Simulation summary

Calculations on BiCsO6RaTh (F-43m) with HSE06 with spin-orbit coupling yield a calculated band gap of 2.80 eV.
Calculations on Co2Fe2Li3O8 (C2/m) with PBE+U yield a calculated band gap of 1.30 eV.